Formula  Symmetry  Case  Functional  Remark  Result
ring opening of adsorbed cyclo[C(O)CCHCHCHCCHCH] to CHCHCCHCHCHCCO* on Rh(100)  -  -  RPBE//rev-vdW-DF2  not checked against measurements  reaction energy relative to isolated adsorbed species, without coadsorbate interactions -1.28 eV
bilayer of GaSe-type In2SeTe (Se-In-In-Te from the bottom) in AbbA AccA stacking  -  stacking order: bottom → top, anions: uppercase  LDA  not checked against measurements  stacking energy relative to AbbA BaaB 86.57 meV per unit cell; d_int (distance between the layers' facing atomic planes) 3.862 angstrom; electrostatic potential jump from the vacuum below to the vacuum above 546.3 mV
Al(CH₃)ClI(ads) → Al(CH₃)I(ads) + Cl(ads) on Al/Cu-terminated η2-CuAl(001) in the b < c < a axis setting  -  -  optB88-vdW//rev-vdW-DF2  this method puts whole depositions too far uphill  reaction energy relative to isolated adsorbed species, without coadsorbate interactions 0.18 eV
gaseous MoCl(NCMe)2  -  name: bis(acetonitrile)chloromolybdenum  ωB97M-V//ωB97X-D3(BJ)  not checked against measurements  IE_v 7.70 eV; adiabatic ionization energy (rearranged cation) 6.41 eV; vertical first electron affinity 1.01 eV; anion VDE 1.81 eV
H₂O₂-mediated scission of Ge-O in Ge(OH)₃-OH, in water, with H₂O₂ keeping its O-O bond  -  3 extra explicit H2O, [etchant] = 1 M, associative pathway  LC-ωPBE-D3(BJ)/SMD//B3LYP-D4  this method missed its lab check  overall free-energy barrier ΔG‡ (25 °C, largest climb from the reactants or any earlier minimum) 58.9 kJ mol⁻¹; common logarithm of the transition-state theory (TST) rate per bond per second in 1 molar etchant at 25 °C 2.5
threefold-coordinated Si atom with one dangling bond and three Si neighbours, near the interface between HfSiO₄ and Si(001)  -  0.5 Å into the Si from interface 2, the lower (001) face of Si against HfSiO4, total charge 0, reaction: Si-H + H′2 → Si-H′ + HH′  r2SCAN + harmonic transition-state theory  one path at one site in one model; only H's modes are counted; no tunnelling; the same calculation in HSE06 missed its lab check  forward kinetic isotope effect, k_H/k_D, at 125 °C 2.6; forward kinetic isotope effect, k_H/k_D, at 400 °C 2.2; factor by which the reverse reaction is faster with hydrogen than with deuterium at 125 °C 2.5; factor by which the reverse reaction is faster with hydrogen than with deuterium at 400 °C 2.2
Si–Si bond-breaking reaction of NH₄⁺/F⁻ with SiH₂F-SiH₃, a cluster model for silicon, in water  -  with 3 extra water molecules treated explicitly, 1 mol L⁻¹ preassembled etchant, via an associative pathway  ωB97M-V/C-PCM//B3LYP-D4  this method missed its lab check  overall free-energy barrier ΔG‡ (25 °C, largest climb from the reactants or any earlier minimum) 64.3 kJ mol⁻¹; log₁₀(k_TST/s⁻¹) per bond (25 °C, [preassociated etchant] = 1 M) 1.5
C-type yttrium oxide  -  vanadium at the yttrium position, 6-coordinate Y site, mean Y–O bond length 2.28 Å, spin-only moments 1 μB (charge +1) and 2 μB (charge 0)  DD-r2SCAN + one-dimensional multiphonon theory with HSE06 coupling  a real capture probably passes through an excited state; the carrier changes its orbital on the way; the host also self-traps holes; from an extrapolated curve; such values missed their lab check badly, and real capture can be far faster  σ_p (direct multiphonon, 300 K, q = 0) 9.3e-20 cm²
the reaction Ru(acac)2(CO)2* → Ru(acac)2(CO)* + CO* on Al-terminated RuAl(100) precovered with 4.3 C2H5 per nm²  -  1.61 nm² cell, acac: acetylacetonate  optB88-vdW//rev-vdW-DF2  the same calculation in rev-vdW-DF2 missed its lab check on clean surfaces' barriers  activation barrier relative to the adsorbed reactant 2.19 eV; energy of the activated complex relative to the reactant in the gas phase 0.22 eV
pristine rutile SnO₂(110)  -  etch step *SnBr + HBr(g) → *SnBr-Br + H (on 1 O) (HBr splitting its H-Br bond; once the site has reacted with 1 HBr), simulation cell of 1.29 nm²  HSE06-D3(BJ)//r2SCAN+rVV10  not checked against measurements; other bonds change too; sensitive to the slab's thickness; the product isn't quite the equation's  product energy relative to the separated reactants -0.71 eV
dried amorphous SiO2, with strained, exposed Si and 1.4 free OH per nm²  -  C atom (bonded to O and Co; one of 2 alike) of intact adsorbed CoCp(CO)2, coverage 0.69 per nm²  HSE06 ΔSCF on r2SCAN+rVV10 geometries  not checked against measurements; one small patch, and a learned potential made the glass; the surface is metastable, as it has a lower form; at best metastable, as a reacted form is lower; less sure, as electrons probably drifted into a level that the hole pulls down  core-level C 1s binding-energy shift (relative to C bonded to O and Co in gaseous CoCp(CO)2) 1.22 eV
MgO  Fm-3m  Ti on Mg's site next to a vacancy of O, charge +1, spin 1/2, about C2v symmetry, nucleus: Mg with 5 O at 2.06 to 2.10 Å, 4.23 Å from the atom with the most spin  HSE06  -  e²qQ/h for ²⁵Mg 3.49 MHz; asymmetry parameter η 0.08; net spin within the atom's Voronoi cell -0.017 electrons; s-orbital spin population in the atom's PAW sphere -0.001 electrons; p-projected spin magnetization within the atom's PAW sphere -0.001 electrons
one Cl atom replacing one O atom in a-InGaZnO₄  -  O site with Ga–O = 1.83 Å and Zn–O = 1.93, 1.96 Å before defect formation  HSE06  a learned potential made the glass; not checked against measurements; one site in one model; one of its charges may have a lower form; includes a lasting rearrangement of the glass  (+/-) charge transition level below the CBM -1.51 eV
inward diffusion of F at the Si-terminated tetragonal WSi2(112) surface  -  the most weakly bound atom of an adsorbed layer of 4.8 F atoms/nm² (4 per cell), with the others left on the surface, from its most stable site up to 2.15 Å deep to that 2.15 to 4.3 Å deep  BEEF-vdW on rescaled rev-vdW-DF2 geometries  not checked against measurements; a host atom moved far off its site  E_a (overall, without ZPE) 3.01 eV
Si on Hf's site near the interface of monoclinic HfO2(001) on amorphous SiO2  -  3.9 Å into the monoclinic HfO2 from interface 1, at a site bonded to 7 O, Fermi level at the VBM of monoclinic HfO2, against Si and hcp Hf  HSE06  one site in one model; includes a wider rearrangement of the stack; a hybrid's energy for a metal is a doubtful reference; not checked against measurements  defect formation energy in charge state +2 0.93 eV; defect formation energy in charge state +1 2.67 eV
sinoite (disilicon dinitride oxide)  -  Ni_Si defect, charge -1, spin 3/2, about C1 symmetry, nucleus: Si with 1 O at 1.63 Å and 3 N at 1.69 to 1.73 Å, 3.05 Å from the atom with the most spin  r2SCAN on HSE06 geometries  the isotropic part lacks core polarization  isotropic HFCC of ²⁹Si -0.27 MHz; ²⁹Si anisotropic HFCC A_aniso (A∥ = A_iso + 2A_aniso) -0.39 MHz
α-PdCl₂(110) surface  -  reaction Pd(C2H5)* + Cl* → Pd vacancy + PdCl(C2H5)(g) at a top Pd atom (originally bonded to 4 Cl), surface area of 1.55 nm² per cell  RPBE//r2SCAN+rVV10  not checked against measurements  desorption energy of the etching product 0.55 eV
bare wurtzite ZnO(10-10)  -  reaction SiH2(NEt2)2 → SiH2(NEt2)* + NEt2* (dissociative adsorption), 1.34 nm² cell  r2SCAN+rVV10  this method missed its lab check on barriers; a higher saddle may lie on the way; crowded by its periodic images; the saddle may be that of another motion  forward reaction barrier from the adsorbed state 1.09 eV; ΔE_TS with reactants at infinite separation as reference -2.04 eV; reverse reaction barrier 0.01 eV
amorphous indium gallium zinc oxide with an atomic ratio of In:Ga:Zn = 3:2:1  -  In atom (bonded to 5 O; 2.53 Å from the defect) at interstitial H (charge +1; as a hydroxyl; nearest metals Ga at 2.4 Å, In at 2.5 Å, In at 2.8 Å, In at 2.9 Å and In at 3.0 Å)  LAK on r2SCAN geometries  such values missed their lab check, which had only other elements; a learned potential made the glass  C_Q(¹¹⁵In) -164 MHz
amorphous Ga-Zn oxide (Ga:Zn = 5:1)  -  Ga atom (bonded to 4 O at 1.82 to 1.89 Å) (the higher in coupling of 2 such), defect-free, quenched sample 7  HSE06 on r2SCAN geometries  such values missed their lab check; a learned potential made the glass  ⁷¹Ga quadrupolar coupling constant C_Q 19.6 MHz
clean c-TaN(100) with a distorted structure  -  F atom (bonded to C; F-C 1.35 Å; one of 2 alike) of intact adsorbed hexafluorobutadiene, surface coverage 0.65 nm⁻²  PBEsol ΔSCF on r2SCAN+rVV10 geometries  its lab check passed, but had no case like this; the thin slab distorts; the surface is metastable, as it has a lower form; the slab is probably too thin, so it may be 0.4 eV off; at best metastable, as a reacted form is lower  E_B(F 1s) (E_F = 0, calibrated to one experimental line) 687.17 eV
reconstructed bare m-HfO₂ (001), with O swapped for 2 Cl at 2.8 nm⁻²  -  recoil ejection of HfCl from the surface, simulated at 0 K in a 1.06 nm² cell, one trajectory: HfCl (3 Hf-O and 1 Hf-Cl bonds to the surface, Hf 2.27 Å below the highest atom) kicked as a whole along the outward normal with 12.06 eV, the departing fragment being the kicked atoms plus any ligands held on them, less any that have broken away  r2SCAN molecular dynamics  may be off, as the trajectory didn't conserve energy well  m_sph of the departing fragment at t = 238 fs 0.00 Bohr magnetons
the gas-phase dissociative ionization e⁻ + GeEt4 → GeEt3⁺ + C2H5 + 2 e⁻  -  -  CCSD(T)//ωB97X-D3(BJ)  not checked against measurements  thermochemical reaction threshold ΔE(0 K) 9.46 eV
Ta₂AlC  #194  vanadium at the tantalum position  RPBE on r2SCAN geometries  not checked against measurements  solution energy of V relative to bulk V and bulk Ta 0.17 eV
interstitial O near the interface of amorphous SiO2 on amorphous InGaZnO4  -  4.7 Å into the amorphous InGaZnO4 from interface 1, bonded to 1 Ga + 1 In + 1 O at charge +2, bonded to 2 Ga + 2 In at charge -2  HSE06  one site in one model; the defect moves or rebonds away from this site  spin-only total magnetic moment of the supercell, charge state 0 0.00 Bohr magnetons; d(O–Ga), shortest bond of the O atom, q = 0 1.809 angstrom; Q(O) from IAO analysis, charge state 0 -0.95 e
reaction of HF with SiF₃–Ge(GeH₃)₃ (model compound for SiGe) that cleaves the Si–Ge linkage in aqueous solution  -  3 extra explicit H2O, [etchant] = 1 M, associative pathway  ωB97M-V/C-PCM//B3LYP-D4  this method missed its lab check; the change with temperature is unreliable; B3LYP-D4 and ωB97M-V disagree, so the saddle may be misplaced; a lower path may exist; ωB97M-V's barriers for Ge and SiGe are far above those from measured etch rates  common logarithm of the transition-state theory (TST) rate per bond per second in 1 molar etchant at 80 °C -0.6
polar orthorhombic (Pca21) ZrO2 with La on 9.38% of the cation sites and V on 9.38% of the cation sites  -  stress-free, one quasi-random Zr26La3V3O64 cell, uniform polarization reversal through the tetragonal structure  HSE06 on r2SCAN+rVV10 geometries  not checked against measurements; the polar phase is strongly distorted; the tetragonal structure is distorted; the reversed state isn't stable  barrier height to the tetragonal (t) phase 20.0 meV per formula unit
clean c(4×4)α-reconstructed GaAs(001) surface  -  reaction AsH2C(CH3)3(g) → AsHC(CH3)3* + H* (dissociative adsorption; AsHC(CH3)3 goes to the Ga atom and H to the As atom) at the two atoms of one dimer (bare Ga and bare As), middle dimer of the dimer group, 1.28 nm² slab cell  transition-state theory on r2SCAN+rVV10  this method missed its lab check on barriers  log10 k_ads→TS (k in s⁻¹) at 400 °C 3.9; log10 k_ads→TS (k in s⁻¹) at 550 °C 5.6; log10 k_ads→TS (k in s⁻¹) at 700 °C 6.7
heterobilayer of PtSSe atop PtSe₂ obtained from AbC CaB stacking by shifting the upper layer 5/6 of the cell's long diagonal, Se-Pt-S from the bottom  -  stacking written bottom to top (capitals = anions), both layers on one strained lattice, AbC AbC at 1/3  r2SCAN+rVV10  not checked against measurements  energy difference ΔE from the AbC AbC configuration 58.18 meV per unit cell; d_int (distance between the layers' facing atomic planes) 3.534 angstrom; electrostatic potential jump from the vacuum below to the vacuum above -715.7 mV
single interstitial Rh atom in a-ZrO₂  -  q = +1, cell-to-cell mean  PBEsol on r2SCAN geometries  not checked against measurements; a learned potential made the glass; a lower path may be missing  migration barrier over 10 Å from the lowest-energy site 2.39 eV
the gas-phase reaction HfCp2Cl2 + Si(OH)(NH2)3 → Hf(OSi(NH2)3)CpCl2 + CpH  -  second reactant: a molecular model of a silanol on nitride; surface modeled: silicon nitride  r2SCAN-D4//ωB97X-D3(BJ)  not checked against measurements; the new group bends back onto the metal, which a surface may not allow  enthalpy of reaction at 298 K -38.5 kJ mol⁻¹
zinc blende gallium antimonide  -  V_Sb defect, net spin moment: 0 μB for charge +1, 1 μB for charge 0  DD-r2SCAN  one charge is never the lowest (negative U)  (+/0) charge transition level above the VBM 0.39 eV; donor ionization energy (+/0) 0.32 eV